First-principles data

According to r2SCAN, YAgSe2 (P-3m1) has a calculated Eg^dir of 1.854 eV. According to r2SCAN, Pd on the Ni site (site 1 of 3) in FeNi3 (No. 129) (16.7% Pd-doped) has a length of lattice vector a of 2.537 Å, an average distance from the dopant site to its 12 nearest neighbors of 2.598 Å and a volume change per atom of 6.122 %. According to HSE06, Bi substituting for Sn (site 3 of 3) in Sn4S4Se3Te (Cm) (1 in 8) has a substitution energy E_sub of 1.11 eV. At the HSEsol level, CGaTi2 MAX phase shows an electronic density of states near the Fermi level (within about 0.4 eV) of 0.270 states/eV per atom. At the r²SCAN+D3(BJ) level, a two-dimensional (2D) nanosheet of Se6VZr2 (No. 148) (2 ML) (remark: doubtful: the run may have ended in a false, metastable or unconverged electronic or spin state) shows an electronic density of states near the Fermi level (within about 0.2 eV) of 0.295 states/eV per atom, a spin polarization around the Fermi energy of 74.90 % and a highest spin magnetic moment among all atomic sites of 1.332 Bohr magnetons. At the HSE06 level, the (100) face of Au4BaLa (No. 119) (4.2 Å thin film) shows a work function of 3.25 eV. At the rev-vdW-DF2 level, Ge on the Pt site in PtTe2 (platinum ditelluride) (No. 164) (on 1 of 9 sublattice sites) (remark: doubtful: it includes the strain energy of another functional's geometry) shows a substitution energy E_sub of 0.81 eV. According to r2SCAN, a neutral vacancy on the In sublattice in As3Ga2In2P (No. 115) (32-atom supercell, referenced to the pure elements) has a formation energy E_f of 3.96 eV. At the HSE12s level, the (010) face of Bi2FeO6Sn (No. 14) (12.0 Å thin film) shows an EA of 2.87 eV. According to DD-RSH-CAM, a neutral Se-on-S antisite (next to 3 Ga) in In2Ga2SSe3 (Pm) (32-atom cell) has a calculated largest energy gap near the Fermi level of 1.786 eV and a calculated highest occupied to lowest unoccupied eigenvalue gap of 1.786 eV. At the HISS level, the (100) surface of Ni4Cu3Zn (I4/mmm) (4.0 Å film) (remark: doubtful: it includes the strain energy of another functional's geometry) shows a γ_surf of 0.73 J/m². According to PBEsol, Cs2HgBr (Cmcm) has a volume per atom of 48.5 Å³ per atom. At the PBEsol level, the (110) face of La5PSb4 (No. 139) (12.7 Å thin film) shows a γ_surf of 0.55 J/m². According to r²SCAN+rVV10, Se on the P site (next to 2 Al and 2 B) in Al3B2GaP6 (No. 5) (on 1 of 18 sublattice sites) (remark: doubtful) has a substitution energy E_sub of 0.64 eV. At the PBEsol level, the (110) surface of BiNbO4 (Cmc21) (3.8 Å film) shows an E_vac − E_VBM of 6.91 eV. According to N12, the (100) surface of Zn3Se2Te (I-4m2) (4.1 Å film) has an EA of 3.07 eV. According to DSH, Cr substituting for Ge in GeS2 (P42/nmc) (1 in 8) has a calculated largest energy gap near the Fermi level of 1.378 eV, a calculated highest occupied to lowest unoccupied eigenvalue gap of 1.378 eV, a total spin magnetic moment of the cell of 2 Bohr magnetons and a highest spin magnetic moment among all atomic sites of 2.470 Bohr magnetons. Measurements on undoped GeS2 (amorphous) find an optical gap of 3.15 eV. At the PBEsol level, the (001) face of Nb2Pt3 (No. 71) (14.2 Å thin film) shows an electronic density of states near the Fermi level (within about 0.2 eV) of 1.089 states/eV per atom. At the PBEsol level, CdHRb2Sb (No. 11) shows an isotropic shear modulus μ (Hill approximation) of 8.46 GPa, a Young's modulus E in the Hill approximation of 21.29 GPa, a Poisson's ratio νH in the Hill approximation of 0.258, a longitudinal sound velocity vl (polycrystalline) of 2.537 km s⁻¹ and a speed of sound (shear waves, polycrystal) of 1.448 km s⁻¹. According to SevenNet-0 (machine-learned potential), BaFe2Se4 (I4/m) (remark: not the ground state) has a volume per atom of 24.4 Å³ per atom. According to r²SCAN+rVV10, AgBa2Sr (No. 62) has an electronic density of states near the Fermi level (within about 0.4 eV) of 1.153 states/eV per atom. At the r2SCAN level, In3Te8Tl5Zr2 (No. 1) shows an average nearest-neighbor distance around In (CN = 4) of 3.260 Å. According to r²SCAN+rVV10, TaNiAl6 (C2) (remark: doubtful: it includes the strain energy of another functional's geometry) has a formation energy of -0.26 eV atom⁻¹. According to r2SCAN, Fe8Mn (No. 139) has a magnetization M of 2.12 Bohr magnetons per atom.